Simulation summary

Al2 Ga1 In1 Sb4 (space group P-42m) | LDA (remark: doubtful: the gap is so narrow that the bands may be inverted) | hole effective mass mh* harmonically averaged over directions: 0.069 m₀
Al1 B1 Ga2 N3 P1 (space group Pm) | SevenNet-l3i5 (machine-learned potential) | lowest zone-center optical phonon frequency (negative if imaginary): 126.2 1/cm
Ba1 O3 Sn1 (space group R-3) | PBEsol | static εr: 13.4; vs measured: Ba1 O3 Sn1 (Pm-3m): static permittivity = 18 (298 K, at 2.5 MHz)
Pt2 Sc3 Zn1 (space group P4/mmm) | HSE06 | single-crystal elastic constant C44: 61.85 GPa | VRH Poisson's ratio: 0.288 | longitudinal sound velocity vl (polycrystalline): 4.561 km s⁻¹ | polycrystalline transverse sound velocity: 2.489 km s⁻¹ | Debye temperature ΘD from the average sound velocity: 314.9 K
τ-MnAl (space group P4/mmm) | rev-vdW-DF2 | V/N: 13.0 A^3/atom
Cs3PS3 (space group R3m), +1.5% uniaxial strain along [1-100], other dimensions held | LDA | strain-induced change in total energy: 0.461 meV per atom | uniaxial stress σ (positive in tension): 0.398 GPa
Al3 As3 Ga1 P1 (space group Cm), -1% biaxial strain in the (010) plane | r2SCAN | lowest zone-center optical phonon frequency (negative if imaginary): 73.69 1/cm | relative permittivity εr (electronic contribution, averaged over directions): 8.580 | directionally averaged long-wavelength refractive index: 2.929
Au1 S1 (space group C2/m) | HSE06+D3 | calculated band gap Eg: 1.26 eV
Ba1 Pt2 Y1 (space group P4/mmm) | HSE06 | single-crystal elastic constant C13: 39.19 GPa | single-crystal elastic constant C33: 132.6 GPa | single-crystal elastic constant C44: 18.50 GPa | VRH Poisson's ratio: 0.324 | longitudinal sound velocity vl (polycrystalline): 3.152 km s⁻¹ | polycrystalline transverse sound velocity: 1.609 km s⁻¹
AlSiCN (space group P3m1), -1.5% biaxial strain in the (11-20) plane | r2SCAN | V/N: 10.1 A^3/atom
VNi5 (space group C2/m), +1% uniaxial strain along [001] | r2SCAN+rVV10 | V/N: 10.6 A^3/atom
Hf2 Se1 Te3 (space group Cm) | HSEsol | calculated band gap Eg: 0.00 eV
AlIn5SbAs5 (space group P1) | MACE-MPA-0 (machine-learned potential) | V/N: 29.9 A^3/atom
InAlS3 (space group R3m), +0.75% biaxial strain in the (0001) plane | rev-vdW-DF2 | calculated minimum direct band gap: 1.653 eV
Ir2 Rh1 V1 (space group P4/mmm), -1% biaxial strain in the (110) plane | r2SCAN | lowest zone-center optical phonon frequency (negative if imaginary): 122.1 1/cm
Ba4 O3 (space group P-43m) | mBEEF | calculated band gap Eg: 0.47 eV
Sr2YSbO6 (space group C2/m), on the lattice of Sr2ScSbO6 | TASK | calculated minimum direct band gap: 6.068 eV
Ni1 Pd2 Ti1 (space group P4/mmm), at 3 GPa | HSE06 | lowest zone-center optical phonon frequency (negative if imaginary): 132.3 1/cm
K2 Rb2 S1 Se1 (space group Pmn21) | PBEsol (remark: without LO-TO splitting) | top zone-centre optical mode: 185 1/cm
Mo2 N1 (space group Pnnm) | r2SCAN | intrinsic resistivity at 300 K: 37.3 μΩ-cm
Au1 N1 Sr6 (space group C2/m) | HSE06 | D(E) averaged from about 0.2 eV below to about 0.2 eV above EF: 0.596 states/eV per atom
Ge2 Ru1 (space group C2/m), at 10 GPa | r2SCAN | V/N: 14.7 A^3/atom
Ba1 Ge1 In1 Zn2 (space group Imm2) | HSE06 | V/N: 23.8 A^3/atom
IrSb3 (space group Im-3), -1.6% biaxial strain in the (111) plane | HSE06 | calculated minimum direct band gap: 0.744 eV